Y2NiAs2 [#194], (11-20) surface, 8.1 Å film
functional: HSE06
calculated minimum vertical band gap: 0.570 eV